Computed values

[r2SCAN+rVV10] Ruddlesden-Popper Sr4Ti3O10 with 1 Sn for Ti in 2 formula units, stress-free, space group C2/m (remark: not checked against measurements): avg. bond distance for Sr = 2.698 angstrom, shortest nearest-neighbour bond length at Sr sites = 2.471 angstrom, effective coordination number of Sr = 9.8, maximum displacement of strontium atoms from their ideal sites = 0.06 angstrom, avg. bond distance for Ti = 1.955 angstrom, shortest nearest-neighbour bond length at Ti sites = 1.933 angstrom
[PBEsol on HSE06 geometries] diamond cubic Si, Fe_Si, charge +1, spin 3/2, about Cs symmetry, nucleus: Si with 4 Si at 2.32 to 2.36 Å, 3.95 Å from the atom with the most spin, mean of 2 alike (remark: not fully relaxed; another electronic state than HSE06's; may be spin-contaminated; not a gapped ground state in this method; sensitive to the k-mesh): atomic spin population (Voronoi partitioning) = 0.028 electrons
[transition-state theory on optB88-vdW//r2SCAN+rVV10] amorphous Si3N4 with 4.3 NH2 and 4.3 NH per nm², reaction [C4H10O3Si]H* + Ru(EtCp)2 → [C4H10O3Si]Ru(EtCp)* + EtCpH (Ru(EtCp)2 = bis(ethylcyclopentadienyl)ruthenium) at a full inhibitor layer of butyltrihydroxysilane (bound by Si(nBu)(OH)3 + NH2* → SiC4H11O3* + NH3; 3.4 per nm²), 1.16 nm² cell, gas at 10 Pa (remark: not checked against measurements; its edge-sharing tetrahedra may be unusually reactive; one patch of a glass that a learned potential made; the slab has a lower form; with estimated vibrations): log10 of the site-normalised net rate (s⁻¹) at 150 °C, parallel reactions not considered = -22.4, log10 of the site-normalised net rate (s⁻¹) at 250 °C, parallel reactions not considered = -18.3, log10 of the site-normalised net rate (s⁻¹) at 350 °C, parallel reactions not considered = -15.6
[r2SCAN+rVV10] free-standing HfO2 slab (parent phase: polar orthorhombic Pca21, orientation: (001), cation layers: 6), 1 Ce_Hf per 1×2 surface cell (52 Å²) in cation layer 1 from the P+ surface, 2 × (OH⁻ on P+, H⁺ on P−) adsorbed per cell, polar axis ∥ [001] (remark: not checked against measurements): average effective coordination number of Ce = 4.6, ⟨d_bond⟩ of Ce = 2.201 angstrom, avg. Ce partial charge (Bader) = 2.35 e, mean Δ(bond vector) far from dopants = 0.01 angstrom
[DD-r2SCAN] rutile SnO2 in P4_2/mnm, Y_Sn, minimum-energy configuration at every charge state (remark: not checked against measurements): relaxation volume for q = +1, EF at the VBM = 11.3 Å^3, relaxation volume for q = +1, EF at the CBM = 19.9 Å^3
[rev-vdW-DF2] hydroxylated α-quartz SiO2(0001) (9.7 geminal silanols/nm²), ordered monolayer of the aminosilane C15H35NSi (O-H* + R-SiMe2(NMe2) → O-SiMe2R* + HNMe2, R = undecyl), coverage 3.25 molecules nm⁻², 2 per surface cell (remark: this kind of calculation missed its lab check; such changes were mostly too negative): surface-dipole contribution to the work function change on coating (vacuum-level step, no band bending) = -1.33 eV
[ωB97M-V/SMD//B3LYP-D4] aqueous cleavage of the P-O bond of PO(OH)2-OPO(OH)2 (a cluster model of phosphosilicate glass) by water (helped by H3PO4), adduct-free direct pathway, 1 M etchant, 3 added explicit waters (remark: this method missed its lab check; the change with temperature is unreliable): Gibbs free energy barrier at 80 °C (largest rise from the reactants or any preceding minimum) = 113.7 kJ mol⁻¹, base-10 logarithm of the per-bond Eyring rate in s⁻¹ at 80 °C and an etchant concentration of 1 mol L⁻¹ = -3.9, Gibbs free energy barrier at 160 °C (largest rise from the reactants or any preceding minimum) = 112.8 kJ mol⁻¹, base-10 logarithm of the per-bond Eyring rate in s⁻¹ at 160 °C and an etchant concentration of 1 mol L⁻¹ = -0.6
[RPBE ΔSCF on r2SCAN+rVV10 geometries] θ-TaN(0001), with a full layer of NH in the places of the next N, surface Ta atom (bonded to 6 N; 4.1 Å below the surface's top heavy atom; one of 12 alike) (remark: its lab check passed, but had no case like this; an idealized termination; the slab is probably too thin, so it may be 0.4 eV off): Ta 4f7/2 binding energy shift relative to the substrate peak = -0.47 eV
[PBEsol on HSE06 geometries] monoclinic HfO2 in P2_1/c, F_O-C_O, charge 0, spin 1/2, on the O site with 4 Hf at a mean 2.20 Å and the O site with 3 Hf at a mean 2.08 Å, about C1 symmetry, nucleus: Hf with 5 O at 2.07 to 2.17 Å, 1 F at 2.21 Å and 1 C at 2.23 Å, 2.23 Å from the atom with the most spin (remark: this charge is never the stable one): atomic spin population (Voronoi partitioning) = 0.055 electrons
[ωB97X-D3(BJ)] gaseous CCl4⁺, doublet, in loosely held pieces, cation of: carbon tetrachloride: C partial atomic charge (Hirshfeld) = 0.14 e, least positive Hirshfeld partial charge among the chlorine atoms = 0.05 e, most positive Hirshfeld charge on a single Cl atom = 0.27 e, Hirshfeld ρs(C) = 0.00, minimum stockholder (Hirshfeld) spin population at an individual Cl atom = 0.00, maximum Hirshfeld atomic spin population for Cl = 1
[PBEsol] monoclinic (P21/c) ZrO2 with Tm on 12.5% of the cation sites and compensating vacancies on 3.12% of the O sites, stress-free, one quasi-random Zr28Tm4O62 cell (remark: not checked against measurements): short lattice constant of the pseudocubic cell = 5.190 angstrom, intermediate pseudocubic lattice parameter = 5.207 angstrom, longest edge of the pseudocubic cell = 5.343 angstrom
[DD-RSH-CAM] 2H-MoSe2 in P63/mmc, Ga on Mo's site (remark: this method missed its lab check): acceptor ionization energy (0/-) = 0.52 eV, (0/-) thermodynamic transition level below the conduction band edge = 0.86 eV, (-/2-) thermodynamic transition level above the valence band edge = 0.93 eV, (-/2-) thermodynamic transition level below the conduction band edge = 0.45 eV
[HSE06] single missing O atom in a stack of amorphous Al2O3 between two TiN(001) electrodes with 5.2 further O atoms per nm², in the a-Al2O3 dielectric, 3.8 Å from the terminating plane of the electrode at interface 2, first shell of 3 Al, density per area 8.6×10¹³ cm⁻² (remark: one site in one model; includes a wider rearrangement of the stack; another form of the defect shifts it differently; only its sign was checked against measurements): electron injection barrier shift (positive = EWF increase) = -0.85 eV
[scalar-relativistic r2SCAN] isolated Cd⁰–Hg⁰ atom pair, spin-polarized (unrestricted), lowest state found: ⟨S²⟩ at 0.4 Å = 0.00, ⟨S²⟩ at 0.45 Å = 0.19, ⟨S²⟩ at 0.5 Å = 2.01, ⟨S²⟩ at 0.6 Å = 2.01, ⟨S²⟩ at 0.7 Å = 2.01, ⟨S²⟩ at 0.8 Å = 2.01
[harmonic transition-state theory on optB88-vdW//rev-vdW-DF2] CCCCC(ads) → CCCC(ads) + C(ads) on Rh(211) (remark: the same calculation in rev-vdW-DF2 missed its lab check on barriers): log10 k_fwd (s⁻¹) at 200 °C = 1.7, log10 k_fwd (s⁻¹) at 300 °C = 3.8, log10 k_fwd (s⁻¹) at 400 °C = 5.3, base-10 logarithm of the per-site reverse rate constant in s⁻¹ at 300 °C and unit coverages = -4.4
[transition-state theory on ωB97M-V//PBE0-D3(BJ)] gas-phase reaction SiH3(StBu) → SiH3(SH) + Me2C=CH2 (remark: not checked against measurements): base-10 logarithm of the high-pressure limiting rate constant (in s⁻¹) at 200 °C = -10.8, base-10 logarithm of the high-pressure limiting rate constant (in s⁻¹) at 300 °C = -6.4, base-10 logarithm of the high-pressure limiting rate constant (in s⁻¹) at 400 °C = -3.4